{"compound": "TiNb6Al", "space_group": "R-3m", "system": "(10-10) face", "method": "GGA-PBEsol", "surface energy [J m-2]": 2.5}
{"compound": "MnNi4Al2Ge", "space_group": "R-3m", "system": "(0001) face", "method": "r²SCAN", "surface energy [J m-2]": 1.5}
{"compound": "RbGeH3", "space_group": "R3m", "system": "(02-21) surface", "method": "r2SCAN+rVV10", "surface energy [J m-2]": 0.2}
{"compound": "Mo2Si", "space_group": "I4/mcm", "system": "(001) face", "method": "r²SCAN", "surface energy [J m-2]": 2.9}
{"compound": "pyrite-type CdSe2", "space_group": "Pa-3", "system": "(511) surface", "method": "r2SCAN+rVV10", "surface energy [J m-2]": 0.5}
{"compound": "VB3", "space_group": "R-3m", "system": "(10-14) face", "method": "r²SCAN", "surface energy [J m-2]": 2.9}
{"compound": "SrLa2O4", "space_group": "R-3m", "system": "(0001) surface", "method": "r²SCAN", "surface energy [J m-2]": 0.4}
{"compound": "Th3Sn2S3", "space_group": "I4/mmm", "system": "(110) face", "method": "r2SCAN+rVV10", "surface energy [J m-2]": 1.1}
{"compound": "ZrTi2", "space_group": "P6/mmm", "system": "(20-21) face", "method": "r²SCAN", "surface energy [J m-2]": 1.9}
{"compound": "CaZn2OS2", "space_group": "P3m1", "system": "(01-11) surface", "method": "r²SCAN", "surface energy [J m-2]": 0.8}
{"compound": "M-LiTa3O8", "system": "(11-1) face", "method": "r²SCAN", "surface energy [J m-2]": 1.2}
{"compound": "Hf3Be2C4", "space_group": "C2/c", "system": "(101) surface", "method": "r²SCAN", "surface energy [J m-2]": 1.9}
{"compound": "BaRe2Si2", "space_group": "Fddd", "system": "(101) surface", "method": "r²SCAN", "remark": "perhaps lowered by a distortion", "surface energy [J m-2]": 1.1}
{"compound": "NaBa4Ge2ON5", "space_group": "P-1", "system": "(-141) face", "method": "r²SCAN", "surface energy [J m-2]": 0.7}
{"compound": "AgCuF5", "space_group": "C2/c", "system": "(20-3) face", "method": "r²SCAN", "remark": "may be polar", "surface energy [J m-2]": 0.6}
{"compound": "V4NiB4", "space_group": "Immm", "system": "(141) face", "method": "r²SCAN", "surface energy [J m-2]": 3.3}